Calculations on Sr2ZrO2S2 [I4/mmm] with r²SCAN yield a calculated VBM–CBM gap of 2.83 eV.

With r2SCAN+rVV10, we obtain for C20H15FN2O2 [P-1] an average Bader charge of C of 0.18 e, an average Bader charge of H of 0.06 e, an average Bader charge of O of -1.15 e, an average Bader charge of N of -0.79 e and an average Bader charge of F of -0.69 e.

Calculations on AlB12C2 [Cm] with r²SCAN yield a d_NN(B–C) of 1.55 angstrom, a nearest-neighbour spacing d(B–B) of 1.72 angstrom and a d_NN(Al–C) of 1.90 angstrom.

With r2SCAN+rVV10, we obtain for Li3Sc2PuTe6 [C2/m] a distance to the convex hull of 20 meV per atom, a cohesion energy of 4.02 eV per atom, a density of 5.73 g cm⁻³ and a formation energy with SOC of -1.338 eV per atom.

With r2SCAN+rVV10, we obtain for CaSb [P-62m] a maximum ρλ over the transport axes of 165 ×10⁻¹⁶ Ω m².

With r²SCAN, we obtain for La3MgAg2 [P4/mmm] (remark: metallic, and in good metals electrons carry most of the heat) a bulk/shear modulus ratio of 2.57, a longitudinal acoustic velocity of 3.34 km s⁻¹, a transverse elastic wave velocity v_t of 1.69 km s⁻¹, a mean sound speed of 1.90 km s⁻¹, a θ_Debye of 184 K and a minimum lattice thermal conductivity of 0.40 W m-1 K-1.

With r2SCAN+rVV10, we obtain for MnPS3 [P-31m] a CBM effective mass of 1.20 m0.

With r²SCAN, we obtain for Ta3W6Mo [P2_1/m] a V_zz(Mo) of -2.08 ×10²¹ V/m², a molybdenum electric field gradient (EFG) asymmetry parameter of 0.06, a Mo quadrupolar coupling constant C_Q (absolute value) of 1.10 MHz and a highest-frequency Mo NQR line of 0.331 MHz.

With r2SCAN+rVV10, we obtain for AlPoCl [Pnnm] an average Bader volume per Al atom of 8.8 Å3, an average Bader volume per Po atom of 49.3 Å3 and an average Bader volume per Cl atom of 34.3 Å3.

Calculations on CaLaRh2In4 [Amm2] with r²SCAN yield an imaginary dielectric function ε_2 (interband only) at 0.5 eV of 48, an imaginary dielectric function ε_2 (interband only) at 0.75 eV of 41, an imaginary dielectric function ε_2 (interband only) at 1 eV of 29, an imaginary dielectric function ε_2 (interband only) at 1.25 eV of 26, an imaginary dielectric function ε_2 (interband only) at 1.5 eV of 17 and an imaginary dielectric function ε_2 (interband only) at 2 eV of 16.

Calculations on ZnCrAs2O7 [P2_1/c] with r2SCAN+U yield a cell volume per atom of 12.4 Å³/atom.

Calculations on Y2ScAg [Imm2] with r²SCAN yield a Drude plasma frequency of 2.79 eV, an rms electron group velocity at E_F of 2.43 ×10⁵ m/s, a resistivity–mean free path product (ρλ) of 17.7 ×10⁻¹⁶ Ω m², a min. plasma freq. of 2.34 eV, a ħω_p (max) of 3.23 eV and a product of bulk resistivity and mean free path (ρ_0λ) along the optimal axis of 15.7 ×10⁻¹⁶ Ω m².

Calculations on Ba3Sn4Ge2 [C2/m] with r²SCAN yield a Drude plasma frequency of 0.84 eV, an rms electron group velocity at E_F of 4.68 ×10⁵ m/s, a resistivity–mean free path product (ρλ) of 361 ×10⁻¹⁶ Ω m², a min. plasma freq. of 0.52 eV, a ħω_p (max) of 1.11 eV and a product of bulk resistivity and mean free path (ρ_0λ) along the optimal axis of 222 ×10⁻¹⁶ Ω m².

Calculations on C20H20Cl2MnN4O2 [P-1] with r2SCAN+rVV10 shifted to the HSE06 gap yield an absorption threshold for vertical transitions at α = 1 μm⁻¹ of 2.77 eV, a calculated E_onset − E_g of 0.02 eV, an absorption threshold for vertical transitions at α = 10 μm⁻¹ of 4.78 eV, an α_dir(589 nm) of 0.00 per μm and a maximum theoretical PV efficiency for a 0.5-micrometer-thick absorber (direct absorption only) of 2.7 %.

With r2SCAN+rVV10, we obtain for C8H16B2CaN4 [Ccce] a distance to the convex hull of 366 meV per atom, a cohesion energy of 4.41 eV per atom and a density of 1.23 g cm⁻³.

Calculations on SrPdPtP [Imm2] with r²SCAN yield a N_4d(E_F) of Sr in states/(eV·Sr atom) of 0.21, a N_4d(E_F) of Pd in states/(eV·Pd atom) of 0.25, a N_5d(E_F) of Pt in states/(eV·Pt atom) of 0.26 and a N_3p(E_F) of P in states/(eV·P atom) of 0.45.

Calculations on Sr3Ag2Zn4 [C2/m] with r²SCAN yield an imaginary dielectric function ε_2 (interband only) at 3 eV of 3.3 and an imaginary dielectric function ε_2 (interband only) at 5 eV of 3.2.

Calculations on Ca3AlSb3 [Cmce] with r2SCAN+rVV10 yield a cell volume per atom of 30.2 Å³/atom.

With r²SCAN, we obtain for Y2Ni2B2CN [P4mm] an Y 4d electron count per atom (filled states) of 1.7, a mean energy of the filled yttrium 4d states measured from the Fermi level of -3.49 eV, a Ni 3d electron count per atom (filled states) of 8.8, a mean energy of the filled nickel 3d states measured from the Fermi level of -2.55 eV, a B 2p electron count per atom (filled states) of 2.4 and a mean energy of the filled boron 2p states measured from the Fermi level of -4.67 eV.

With r2SCAN+rVV10, we obtain for CaLaCuTeS2 [Cmcm] a calculated smallest direct gap of 1.03 eV and a calculated band gap in the presence of spin-orbit coupling of 1.00 eV.

Calculations on recoil-free γ-ray resonance absorption by iridium-193 in V6IrAs [Pm-3] with r²SCAN yield an Ir Mössbauer isomer shift with respect to iridium metal of 2.35 mm/s and a Mössbauer quadrupole splitting of iridium of 0.00 mm/s.

With r2SCAN+rVV10, we obtain for Y3CTe2 [C2/c] a CIELAB lightness L* of 64, a CIELAB a* of -3, a b* value of -2 and a CIE 1976 a,b chroma of 4.

Calculations on Ni8RhS8 [Fm-3m] with r²SCAN yield an unscreened Drude ħω_p of 2.68 eV, a position of the lowest plasmon resonance of 4.20 eV, a width Δ(ħω) of the transparency band above the plasmon of 0.27 eV, a plasmonic quality factor −ε_1/ε_2 at 633 nm of 0.04, an opaque-surface solar absorptance α_sol of 44 % and a daylight transmittance of a 10 nm film of 26 %.

Calculations on Pd5Au2Bi [I4/mmm] with r²SCAN yield a maximum ρλ over the transport axes of 15.2 ×10⁻¹⁶ Ω m².

Calculations on La9Y2Sc [P4/mmm] with r²SCAN yield a cell volume per atom of 36.8 Å³/atom.

Calculations on Cu3Ag [P4/mmm] with r²SCAN yield an average Bader charge of Cu of 0.03 e and an average Bader charge of Ag of -0.10 e.

Calculations on Sr6Fe5O15 [P1] with r2SCAN+U yield a distance to the convex hull of 94 meV per atom and a density of 5.01 g cm⁻³.

With r2SCAN with spin–orbit coupling, we obtain for CsLi2BaCl5 [P4/mmm] a magnitude of the valence-band spin splitting of 0.00 meV, a valence-band spin-splitting coefficient α of 0.00 eV Å, a spin splitting Δ_CB of 0.00 meV and a CB spin-splitting coefficient α of 0.00 eV Å.

Calculations on La2MoO6 [C2/c] with r²SCAN yield a distance to the convex hull of 0.0 meV per atom, a cohesion energy of 6.57 eV per atom and a density of 5.87 g cm⁻³.

Calculations on Sr3Pd2Sb4 [C2/m] with r2SCAN+rVV10 yield a Pd 4d electron count per atom (filled states) of 9.5, a mean energy of the filled palladium 4d states measured from the Fermi level of -2.88 eV, a Sb 5s electron count per atom (filled states) of 1.7, a mean energy of the filled antimony 5s states measured from the Fermi level of -9.52 eV, a Sb 5p electron count per atom (filled states) of 4.0 and a mean energy of the filled antimony 5p states measured from the Fermi level of -2.74 eV.

Calculations on K2HI2O6Cl [Pca2_1] with r²SCAN yield a hydrostatic pressure coefficient of the energy gap of -52.2 meV/GPa, a calculated dE_g/d ln V of 1.30 eV, a calculated change in the smallest direct energy gap per unit volumetric strain of 1.30 eV and a modulus of hydrostatic compression of 24.9 GPa.

Calculations on MgHf3Mn2 [P4/mmm] with r²SCAN yield an electronic density of states at the Fermi level N(E_F) of 0.27 per eV per atom.